When Pd_Ta defect at a depth of 3.7 Å in N-terminated ε-TaN(10-11) is calculated with rev-vdW-DF2 (remark: this method missed its lab check on pure metals; metastable, as a structure with a displaced host atom lies over 1 eV lower), the substitution energy E_sub (Pd on the Ta site, elemental solid reference states) is 5.24 eV.